* ScMoB3 (Cmcm): r²SCAN reflectance (450 nm) 46 %, reflectance (550 nm) 52 %, reflectance (633 nm) 54 %, reflectance (650 nm) 55 %